{"compound": "Sr2AlNbO6", "space_group": "P4/mmm", "method": "SevenNet-l3i5 (machine-learned potential)", "volume per atom [Å³/atom]": 12.5}
{"compound": "CsAuI2Cl", "space_group": "I4/mmm", "method": "MACE-MPA-0 (machine-learned potential)", "remark": "doubtful: the cell and its end members may not have kept one structure", "ΔH_mix relative to CsAuCl3 (I4/mmm) and CsAuI3 (I4/mmm) [meV per atom]": 1.642}
{"compound": "ordered FeS0.5Se0.5", "space_group": "P4mm", "system": "2D form, 2 layers", "method": "rev-vdW-DF2", "remark": "doubtful", "electronic DOS in a window of about ±0.2 eV centered on the Fermi energy [states/eV per atom]": 0.621}
{"compound": "Na4Zn3HgAs4", "space_group": "I-42m", "method": "r2SCAN", "effective mass of electrons [mₑ]": 0.09}
{"compound": "tetragonal tungsten disilicide (110)", "space_group": "I4/mmm", "system": "11.3 Å film", "measured": "WSi2 (I4/mmm): work function 4.62 eV", "method": "AM05", "work function Φ [eV]": 4.29}
{"compound": "rutile tungsten dioxide (100)", "space_group": "P42/mnm", "system": "4.9 Å film", "method": "LDA", "γ_surf [J/m^2]": 2.33}
{"compound": "SnSeS", "space_group": "Imma", "system": "(110) surface, 10.6 Å film", "method": "LDA", "ionization potential (IP) [eV]": 5.97}
{"compound": "Sc2Ge2Te5", "space_group": "P-3m1", "system": "P substituting for Te (next to 6 Ge), 1 in 20", "method": "rev-vdW-DF2", "lattice parameter a [Å]": 4.124, "mean distance between the dopant and its 6 nearest neighbours [Å]": 2.684, "atomic volume change ΔΩ/Ω0 [%]": -2.517}
{"compound": "Ge4SeS3", "system": "sheet", "method": "PBEsol", "theoretical energy band gap [eV]": 1.39}
{"compound": "IGZO", "space_group": "R3m", "system": "Hg atom occupying a Ga lattice site, 1 in 4", "method": "r2SCAN", "largest local spin magnetic moment μ_spin [μ_B]": 0.235}
{"compound": "Sc2O3", "space_group": "R-3", "measured": "Sc2O3 (Ia-3): formation enthalpy -1918.8 kJ/mol (298 K)", "method": "PBEsol", "E_form [eV/atom]": -3.55}
{"compound": "nickel germanide", "system": "(100)-oriented film, about 8 Å thick", "method": "PBE", "work function Φ [eV]": 4.60}